Calculated properties

We ran PBE on RbPrTe4 (P4/nbm) and found that its E_form is -1.0 eV per atom.